Compound; Symmetry; Case; Method; Result
H5RhSr2; I4mm; -; DFT-PBEsol; "elastic constant C33 92.30 GPa; elastic constant C44 26.18 GPa; Poisson's ratio (Hill average) 0.232; longitudinal speed of sound in a polycrystal 4.352 km/s; transverse speed of sound in a polycrystal 2.572 km/s; elastic Debye temperature 357.4 K"
CaLaNi2Pb2; P-3m1; -; DFT-PBEsol; "elastic constant C33 62.83 GPa; elastic constant C44 40.15 GPa; Poisson's ratio (Hill average) 0.309; longitudinal speed of sound in a polycrystal 3.447 km/s; transverse speed of sound in a polycrystal 1.813 km/s; elastic Debye temperature 215.0 K"
InGa3N4; R3m; -; DFT-PBEsol; "elastic constant C33 358.8 GPa; elastic constant C44 70.76 GPa; Poisson's ratio (Hill average) 0.284; Vickers hardness (empirical estimate) 12.85 GPa; longitudinal speed of sound in a polycrystal 6.651 km/s; transverse speed of sound in a polycrystal 3.651 km/s"
Ni3InSn2; P6/mmm; -; DFT-PBEsol; "elastic constant C33 246.7 GPa; elastic constant C44 57.13 GPa; Poisson's ratio (Hill average) 0.300; longitudinal speed of sound in a polycrystal 4.854 km/s; transverse speed of sound in a polycrystal 2.596 km/s; elastic Debye temperature 337.1 K"
Br2SSr2; R-3m; -; DFT (LDA); "elastic constant C33 45.02 GPa; elastic constant C44 18.82 GPa; Poisson's ratio (Hill average) 0.291"
S2SeY2; R-3m; with the lattice vectors of Bi2S2Se; r²SCAN+D3(BJ); "elastic constant C33 20.75 GPa; elastic constant C44 3.91 GPa; Poisson's ratio (Hill average) 0.266"
Mg4IrNiIn2; P-6m2; -; DFT-r2SCAN; "elastic constant C33 120.4 GPa; elastic constant C44 26.09 GPa; Poisson's ratio (Hill average) 0.331; longitudinal speed of sound in a polycrystal 4.417 km/s; transverse speed of sound in a polycrystal 2.218 km/s; elastic Debye temperature 278.1 K"
AlC2GeNb4; P-6m2; -; DFT-r2SCAN; "elastic constant C33 284.1 GPa; elastic constant C44 158.4 GPa; Poisson's ratio (Hill average) 0.268; longitudinal speed of sound in a polycrystal 6.794 km/s; transverse speed of sound in a polycrystal 3.824 km/s; elastic Debye temperature 519.9 K"
lithium bifluoride; R-3m; -; DFT-PBEsol; "elastic constant C33 207.9 GPa; elastic constant C44 7.90 GPa; Poisson's ratio (Hill average) 0.325"
Ir3Ru3W2; P-3m1; -; DFT-HSE06; "elastic constant C33 777.4 GPa; elastic constant C44 208.2 GPa; Poisson's ratio (Hill average) 0.243; longitudinal speed of sound in a polycrystal 6.144 km/s; transverse speed of sound in a polycrystal 3.581 km/s; elastic Debye temperature 490.5 K"
Ni5PbAs; P4/mmm; -; DFT-PBEsol; "elastic constant C33 223.2 GPa; elastic constant C44 53.60 GPa; Poisson's ratio (Hill average) 0.380; longitudinal speed of sound in a polycrystal 4.718 km/s; transverse speed of sound in a polycrystal 2.073 km/s; elastic Debye temperature 295.8 K"
Ni2PtSi4; R-3m; -; DFT-r2SCAN; "elastic constant C33 395.6 GPa; elastic constant C44 86.94 GPa; Poisson's ratio (Hill average) 0.320; longitudinal speed of sound in a polycrystal 6.124 km/s; transverse speed of sound in a polycrystal 3.149 km/s; elastic Debye temperature 440.2 K"
In5PdY3; P-62m; -; DFT-r2SCAN; "elastic constant C33 124.1 GPa; elastic constant C44 62.56 GPa; Poisson's ratio (Hill average) 0.239; longitudinal speed of sound in a polycrystal 4.399 km/s; transverse speed of sound in a polycrystal 2.575 km/s; elastic Debye temperature 294.6 K"
SiTa3; I-4; -; DFT-PBEsol; "elastic constant C33 379.5 GPa; elastic constant C44 85.99 GPa; Poisson's ratio (Hill average) 0.321; longitudinal speed of sound in a polycrystal 4.867 km/s; transverse speed of sound in a polycrystal 2.501 km/s; elastic Debye temperature 327.1 K"
La2O4RbTl; P-6m2; -; DFT-PBEsol; "elastic constant C33 99.88 GPa; elastic constant C44 16.10 GPa; Poisson's ratio (Hill average) 0.332; longitudinal speed of sound in a polycrystal 4.042 km/s; transverse speed of sound in a polycrystal 2.026 km/s; elastic Debye temperature 253.7 K"
CaGeZn; P6_3/mmc; -; DFT-PBEsol; "elastic constant C33 57.28 GPa; elastic constant C44 40.46 GPa; Poisson's ratio (Hill average) 0.189; longitudinal speed of sound in a polycrystal 4.891 km/s; transverse speed of sound in a polycrystal 3.028 km/s; elastic Debye temperature 360.5 K"